{"formula": "AuNCO", "sg": "Cmcm, No. 63", "xc": "HLE17", "computed minimum direct band gap [eV]": 2.190}
{"formula": "CaLaRhCu", "sg": "Amm2, No. 38", "xc": "GGA-PBEsol", "density [g/cm^3]": 6.349, "mean NN distance [Å]": 2.781, "a [Å]": 4.098, "cell length b [Å]": 3.965, "c-axis lattice parameter [Å]": 11.12, "average distance from the Cu site to its 2 nearest neighbors [Å]": 2.618}